First-principles data

r2SCAN run on low-density amorphous structure of InGaZnO4 at 5.53 grams per cubic centimetre, O atom (bonded to 2 In, 1 Ga and 1 Zn; 3.68 Å from the defect) at interstitial H (charge +1; as a hydroxyl; nearest metals Zn at 2.3 Å, Ga at 2.5 Å, In at 2.6 Å, Zn at 2.8 Å and In at 2.9 Å) (remark: not checked against measurements; a learned potential made the glass; without the cell's charged background, about 0.2 eV higher per unit of positive charge; with the core hole its sign may differ) finished: initial-state contribution to the O 1s binding energy shift from the average over O atoms in the defect-free film = -0.35 eV, O 1s binding energy shift without final-state effects, relative to the same atom in the absence of the defect = 0.38 eV